DFT results

Calculations on orthorhombic NbWMo2Se8 (Pmm2) (biaxial ε∥ = +3%, (010) plane) with LDA (remark: doubtful) yield a density of states within about 0.4 eV of the Fermi level of 0.266 states/eV per atom.
With MACE-MPA-0+D3(BJ) (machine-learned potential), we obtain for trigonal Cu2GaAlO4 (P-3m1) a volume of 10.6 Å³ per atom.
With bond-order (force field), we obtain for cubic ordered Zn0.25Cd0.75Te (P-43m) a lowest optical phonon at the zone centre (negative if imaginary) of 71.57 cm⁻¹.
Calculations on InAlAsSb (Pmm2) with PBE yield a lowest optical phonon at the zone centre (negative if imaginary) of 66.07 cm⁻¹.